Simulation summary

Q: What does r2SCAN give for a (110)-oriented surface of Au5Cu4Ge (P4/mmm, tetragonal) (t_film = 6.6 Å)?
A: The surface energy is 1.04 J/m2.

Task: estimate the vdW-DF result for a (11-20)-oriented surface of Ba2CuZn (R3m, rhombohedral) (t_film = 6.7 Å) (remark: doubtful: it includes the strain energy of another functional's geometry).
Answer: surface energy 0.71 J/m2

Q: What does r2SCAN give for a (100)-oriented surface of BaLaAu4 (I-4m2, tetragonal) (t_film = 8.4 Å)?
A: The surface energy is 0.78 J/m2.

Q: What does r2SCAN give for a (010)-oriented surface of Mo2N3 (Cm, monoclinic) (t_film = 17.1 Å)?
A: The surface energy is 2.46 J/m2.

Q: What does PBEsol give for a (010)-oriented surface of Mg3SSe2 (Cc, monoclinic) (t_film = 12.4 Å)?
A: The surface energy is 0.56 J/m2.

Task: estimate the r2SCAN result for a (100)-oriented surface of PtGeTe (Pca21, orthorhombic) (t_film = 12.5 Å).
Answer: surface energy 0.94 J/m2

Task: estimate the r²SCAN+rVV10 result for a (11-20)-oriented surface of MgLaPdAg (R3m, rhombohedral) (t_film = 9.3 Å) (remark: doubtful: it includes the strain energy of another functional's geometry).
Answer: surface energy 1.15 J/m2

Q: What does r2SCAN give for a (100)-oriented surface of Y2Au2Bi (P4/mbm, tetragonal) (t_film = 11.8 Å)?
A: The surface energy is 1.09 J/m2.